Calculated properties

NaAgCl4 (P21/c)
functional: r2SCAN+rVV10 shifted to the HSE06 gap
index of refraction for b-polarized light (589 nm): 2.81
index of refraction at 589 nm approximately perpendicular to the bc-plane: 3.04
n at 589 nm along the indicatrix axis 7° from the crystallographic c axis: 3.34